DFT results

formula & space group & system & functional & remark & result & observed \\
\hline
D03-ordered Fe3Al & - & Sn_Al, dopant: Sn, 25% & DFT-PBE & - & density of states within about 0.4 eV of the Fermi level 0.893 states/eV per atom; spin polarisation near the Fermi level -39.94 %; net spin moment of the cell 24.24 μB; largest spin moment on one atom 2.514 μB & - \\
rhombohedral FePd(11-20) & R-3m, No. 166 & 8.1 Å slab & DFT-PBE & - & work function 4.45 eV & - \\
orthorhombic Zn2SiO4(010) & Pbam, No. 55 & 4.7 Å slab & rigid-ion Morse (force field) & - & surface energy 1.73 J/m2 & - \\
orthorhombic TiCuAl2(100) & Pmn2_1, No. 31 & 4.1 Å slab & DFT-PBE & - & density of states within about 0.2 eV of the Fermi level 0.889 states/eV per atom & - \\
zinc-blende AlP & F-43m, No. 216 & - & HSE03 & - & theoretical widest gap near the Fermi level 2.107 eV; theoretical gap between filled and empty levels 2.107 eV & band gap = 2.45 eV (zincblende, 298 K, indirect) \\
KLaO2 & R-3m & Hf substituting for La, 1 in 7 & DFT-PBEsol & - & theoretical widest gap near the Fermi level 3.712 eV; theoretical gap between filled and empty levels 0.000 eV & - \\
Sc2InGaO6 & R3 & Cd substituting for Ga, 1 in 4 & DFT (LDA) & - & net spin moment of the cell 1 μB; largest spin moment on one atom 0.123 μB & - \\
tetragonal Nb5CN4(110) & I4/m, No. 87 & 4.9 Å slab & DFT-PBEsol & - & work function 3.51 eV & - \\
In2GaSn3 & I-4m2 & - & PET-OMAD-S (machine-learned potential) & - & formation energy 0.04 eV/atom & - \\
rhombohedral TlBiSeTe & R3m, No. 160 & - & PET-OMAD-S (machine-learned potential) & - & formation energy -0.35 eV/atom & - \\
hexagonal Pt2Sn3 & P6_3/mmc, No. 194 & neutral H_i, 30-atom cell, Pt-rich growth conditions & PET-MAD-S 1.6 (machine-learned potential) & - & formation energy 0.84 eV & - \\
monoclinic As2Te3 & - & 2D sheet, 1-layer & PBE+D3(BJ) & - & electron affinity 4.03 eV & - \\
ZrSeS2 & - & Hf_Zr (next to 4 S and 4 Se) in a sheet, 1/8 substitution & DFT-PBEsol & doubtful & ionization potential 5.54 eV & - \\
Al3InPAs2Sb & Amm2 & - & r2SCAN+D4 & - & density of states within about 0.4 eV of the Fermi level 0.345 states/eV per atom & - \\
trigonal Pb2SnI6 & P-3m1, No. 164 & neutral v_Sn, 36 atoms per supercell & r2SCAN+rVV10 & - & largest spin moment on one atom 0.158 μB & - \\
zinc-blende CdO(110) & - & 10.8 Å slab & DFT-r2SCAN & - & electron affinity 5.26 eV & - \\